DFT results

r²SCAN+rVV10 gives monoclinic (P21/c) Hf0.5Zr0.5O2 with Sc on 3.12% of the cation sites and H on 1.56% of the anion sites (stress-free, one quasi-random Zr16Hf15ScO63H cell) a mean static relative permittivity at constant strain of 18.3, a lowest principal static κ at fixed strain of 15.1, a second-largest principal static permittivity at constant strain of 19.1 and an ε_max^S (static, largest principal value) of 20.6.
PBEsol predicts that (Be, Sb) co-doped anatase TiO₂ (1 Be_Ti + 2 Sb_Ti in 16 f.u.) (most stable configuration found, cell and ions fully relaxed, P1 symmetry, ideal anatase axes (a ≤ b), single-domain response at fixed strain, T = 0 K) (remark: the same calculation in r2SCAN+rVV10 missed its lab check; the cell is polar, so this may be a frozen ferroelectric's response) has a Tr(ε_static)/3 of 41.2, a static dielectric constant along a of 58.1, a static permittivity in the b direction of 42.6 and a c-axis static κ of 22.9.
HSE06 predicts that P21/c-phase HfO₂ with 3.12% of the cation sites taken by La and 1.56% of the anion sites taken by H (stress-free, Hf₃₁LaO₆₃H SQS supercell, one configuration) has a mean static relative permittivity at constant strain of 17.3, a lowest principal static κ at fixed strain of 14.6, a second-largest principal static permittivity at constant strain of 17.9 and an ε_max^S (static, largest principal value) of 19.4.
PBEsol predicts that tetragonal P42/nmc ZrO₂ in which N replaces 1.56% and H replaces 1.56% of the anions (Zr₃₂O₆₂NH cell at its equilibrium lattice parameters) (remark: the same calculation in r2SCAN+rVV10 missed its lab check) has a mean static relative permittivity at constant strain of 49.9, a lowest principal static κ at fixed strain of 20.3, a second-largest principal static permittivity at constant strain of 62.7 and an ε_max^S (static, largest principal value) of 66.7.
PBEsol predicts that Ca-site-substituted CaTiO₃ in the perovskite structure (1 Zn per 8 f.u.) (σ = 0, SG Pm, apc ≤ bpc ≤ cpc, single-domain, T = 0 K, constant strain) (remark: the same calculation in r2SCAN+rVV10 missed its lab check; the perovskite cell's tilts and polarity may come from its cation order; the cell is polar, so this may be a frozen ferroelectric's response; r2SCAN+rVV10 overestimates undoped CaTiO3's permittivity) has a Tr(ε_static)/3 of 94.2, a static dielectric constant along a of 129, a static permittivity in the b direction of 115 and a c-axis static κ of 38.2.